{"formula": "N diffusion along the Σ11 [1-10] symmetric tilt boundary with a (113) boundary plane in fcc Au", "xc": "RPBE", "remark": "the same calculation in r2SCAN missed its lab check", "Em of interstitial N along [1-10] [eV]": 0.54, "Em of interstitial N along [33-2] [eV]": 0.65}
{"formula": "N diffusion along the bcc W Σ3[1-10](112) STGB", "xc": "DFT (PBEsol)", "remark": "the same calculation in r2SCAN missed its lab check", "Em of interstitial N along [1-10] [eV]": 1.90, "Em of interstitial N along [11-1] [eV]": 2.05}